Calculated properties

We ran r²SCAN on the barium yttrium boride BaYB12 in P4/mmm and found that its resistivity times mean free path along worst axis is 43.1 ×10⁻¹⁶ Ω m². We ran r²SCAN on the Sr-Cu-Sn compound Sr3Cu4Sn4 in I-43m and found that its plasma frequency is 3.59 eV, its rms Fermi velocity is 5.33 ×10⁵ m/s and its resistivity times mean free path is 21.4 ×10⁻¹⁶ Ω m².